1. orthorhombic lithium titanium silicide (Li6TiSi) in Pmmn: r2SCAN meta-GGA (remark: the magnetic order is undecided) magnetic moment 0.02 μB per atom
2. orthorhombic AlO5ScSi in Pnma: r2SCAN meta-GGA magnetic moment 0.00 μB per atom
3. double perovskite BiBr6Cs2Na: HSEsol magnetic moment 0.00 μB per atom
4. orthorhombic O5Si2Zn in Cmme: r²SCAN+rVV10 magnetic moment 0.00 μB per atom
5. monoclinic zirconium aluminum germanide (Zr6AlGe) in Cm: r2SCAN meta-GGA (remark: the magnetic order is undecided) magnetic moment 0.00 μB per atom
6. trigonal iron cobalt nickel germanide (Fe3Co5NiGe3) in P3m1: r2SCAN meta-GGA magnetic moment 1.47 μB per atom
7. triclinic copper molybdenum telluride (Cu2MoTe5) in P-1: r²SCAN+rVV10 magnetic moment 0.00 μB per atom
8. triclinic CN2Zn5 in P1: r²SCAN+rVV10 magnetic moment 0.00 μB per atom
9. orthorhombic Cd3Fe2Li5Mn2Rb7Se14 in F222: r²SCAN+rVV10 magnetic moment 0.00 μB per atom
10. Nb3MnC in Cmcm: DFT (PBEsol) magnetic moment 0.00 μB per atom
11. tetragonal N2O7W in P-4: r²SCAN+rVV10 magnetic moment 0.00 μB per atom
12. orthorhombic iron sulfide (FeS) in Fmmm: r2SCAN meta-GGA magnetic moment 0.00 μB per atom